According to PBEsol, a neutral Mn vacancy in MnAu5Cu in P4/mmm (28-atom cell) has an average nearest-neighbor outward relaxation at the defect site of -0.021 Å and a largest atomic shift in the host crystal of 0.024 Å.
According to MACE-MPA-0 (machine-learned potential), Pt-site Bi in alpha-diplatinum silicide (1 in 32) (remark: doubtful) has a substitution energy of 3.2 eV.
According to HISS, Cd2HgSSe2 in P3m1 has a computed direct gap E_g,dir of 1.210 eV and a directionally averaged hole effective mass (harmonic mean) of 0.242 m0.
According to HSE06, a neutral H interstitial in La3AlO in Pm-3m (40-atom cell, from the pure elements) (remark: doubtful: it includes the strain energy of another functional's geometry) has a formation energy E_f of -0.2 eV.
According to PBEsol, V5Ru2Fe in I4/mmm has a lowest q = 0 optical phonon frequency ν_opt (minus sign if imaginary) of 177.0 cm^-1.
According to MACE-MPA-0 (machine-learned potential), MgHfZn in P4/nmm (remark: doubtful: it relaxed to a cell whose proportions differ from the given one's by over 8%) has a B_0 of 69 GPa.
At the PET-OMat-S+D3(BJ) (machine-learned potential) level, a 2D form of Sn2SSe3 in Cm (2 layers) shows a cleavage energy of 0.4 J m-2.
According to r2SCAN+SOC, a neutral Au vacancy in ZrAuCu4 in F-43m (24-atom cell) has a density of states within about 0.4 eV of the Fermi energy of 0.459 states/eV per atom.